DFT results

Crystal; Symmetry; System; Method; Remark; Isotropic hyperfine interaction with the oxygen-17 nucleus [MHz]; ¹⁷O anisotropic hfi parameter (A∥ − a)/2 [MHz]
alpha-quartz SiO2; P3221; B on Si's site next to interstitial Na, charge +1, spin 1/2, about C1 symmetry, nucleus: O with 1 Si at 1.67 Å and 1 Na at 2.26 Å, with the most spin; r2SCAN on HSE06 geometries; "not fully relaxed; in a test radical the isotropic part was over 25% off the all-electron value"; -94.5; -128